First-principles data

Within r2SCAN, Ta₁₄NbRh (Cmmm) is found to have a L* (CIELAB colour) of 78, an a* of 2, a CIE b* of 4 and a chroma (C*ab) of 5.